rVV10 gives ZnC (P-3m1) (remark: doubtful) a N(E) within ~0.4 eV of E_F of 0.203 states/eV per atom.
r2SCAN gives a neutral Pd-on-Ta antisite in TaPd9Zn2 (P4/mmm) (48-atom cell) a N(E) within ~0.4 eV of E_F of 0.773 states/eV per atom.